Calculated properties

According to r²SCAN+rVV10 shifted to the HSE06 gap, thallous thiocarbonate (Tl₂CS₃) (C2/c, No. 15) has a calculated onset above band gap of 0.28 eV, an onset of direct absorption at 10 per μm of 2.51 eV, a direct absorption at 589 nm of 0.00 per μm and an efficiency of an ideal solar cell 0.5 μm thick by direct absorption of 12.1 %.

According to r²SCAN+U+rVV10 shifted to the HSE06 gap, MoTlNaBr₆ (P-31c, No. 163) has a calculated onset above band gap of 0.02 eV, an onset of direct absorption at 10 per μm of 1.18 eV, a direct absorption at 589 nm of 23 per μm and an efficiency of an ideal solar cell 0.5 μm thick by direct absorption of 19.6 %.